Computed values

With HSE06, we obtain for orthorhombic CuAsSe₂ (Pna2₁) a calculated direct gap Eg^dir of 0.71 eV, a calculated Eg^SOC of 0.57 eV and a calculated lowest direct bandgap including spin-orbit interaction of 0.67 eV.